Calculated properties

With rSCAN, we obtain for AlPt$_{2}$ (Fm$\bar{3}$m) a computed band gap of 0.00 eV.
Calculations on ZnTe (P3m1) with PBEsol yield a wavenumber of the lowest-lying optical phonon at the Brillouin zone centre (negative if imaginary) of 20.48 cm-1, an orientation-averaged phonon thermal conductivity at 300 K of 15.89 W/(m·K), a lattice thermal conductivity perpendicular to the c axis at 300 K of 16.87 W/(m·K), a κ$_{L}$ along the c axis at 300 K of 13.93 W/(m·K) and an isotropic average of the lattice thermal conductivity tensor at 300 K in the absence of isotopic disorder of 16.50 W/(m·K). In experiments on ZnTe (F-43m), the thermal conductivity is 0.18 W/(cm K) (300 K, lattice part).
Calculations on V$_{2}$ScYO$_{8}$ (I$\bar{4}$) with PET-OMat-S (machine-learned potential) yield a K$_{0}$ of 147 GPa.
Calculations on Zn$_{2}$AuTa$_{3}$ (P4/mmm) with HSE06 yield a wavenumber of the lowest-lying optical phonon at the Brillouin zone centre (negative if imaginary) of 73.05 cm-1.